crystal  functional  remark  result
interstitial hydrogen in amorphous indium germanium oxide (In:Ge = 5:1)  HSE06 (relaxed in HSE06)  a learned potential made the glass; not checked against measurements; leaves out levels buried in the valence band; some of its traps are shallow in r2SCAN, and may ionise in a larger cell  standard deviation over sites of the filled Kohn-Sham defect level (charge -1, as a hydroxyl beside two trapped electrons) 0.25 eV
O-vacancy defect in a-In-Sn-Zn-O of metal composition In:Sn:Zn = 4:1:1 (atomic)  DFT-HSE06  a learned potential made the glass; probably too shallow; leaves out levels buried in the valence band; some of its traps are shallow in r2SCAN, and may ionise in a larger cell  standard deviation over sites of the filled Kohn-Sham defect level (charge 0) 0.40 eV